hybrid DFT (HSE06) gives the (010) surface of ScBi2S4Cl [C2/m] (5.9 Å film) an electron affinity (EA) of 4.39 eV.
DFT (r2SCAN) predicts that Ca2NbN3 (001) [C2/c] (film thickness 10.5 Å) has an electron affinity (EA) of 1.66 eV.